| Crystal | Symmetry | System | Theory | Remark | Result |
|---|---|---|---|---|---|
| tetragonal GaIn12Sn3 | #123 | neutral vacant Sn site (Va_Sn) (site 2 of 2), supercell size: 32 atoms | r²SCAN | - | density of states within about 0.4 eV of the Fermi energy 0.464 states/eV per atom |
| rhombohedral AsNaNiO4 | #148 | - | PBEsol+DMFT | - | largest persistent d-electron local moment in the paramagnet 1.873 Bohr magnetons; instantaneous d-shell moment (maximum over sites) 1.907 Bohr magnetons |
| orthorhombic GaHf5 | #65 | (010) slab, slab thickness = 19.6 Å | GGA-PBEsol | - | density of states within about 0.2 eV of the Fermi energy 1.290 states/eV per atom |
| trigonal GeHInSr | #156 | neutral vacant Sr site (Va_Sr), supercell size: 36 atoms | r²SCAN | doubtful: the moment doesn't fit the electron count, so bands are partly filled on this k-mesh | total spin magnetic moment of the cell 0.750 Bohr magnetons; largest atomic spin magnetic moment 0.087 Bohr magnetons |
| monoclinic Ga2GeSiSr3 | #5 | As substitutional on Ge (As_Ge), site fraction 1/5 | r²SCAN | - | density of states within about 0.4 eV of the Fermi energy 0.295 states/eV per atom |
| tetragonal Au2GdSi2 | #139 | (100) slab, slab thickness = 4.2 Å | GGA-PBEsol | - | density of states within about 0.2 eV of the Fermi energy 0.432 states/eV per atom; electron spin polarization in an energy window around E_F -26.82 %; largest atomic spin magnetic moment 6.960 Bohr magnetons |
| trigonal BiGeTe3 | #162 | - | PBEsol+D3 | - | formation enthalpy -0.1 eV atom⁻¹ |
| monoclinic AgInSTe | #9 | - | HSE | - | cell volume per atom 29 A^3/atom |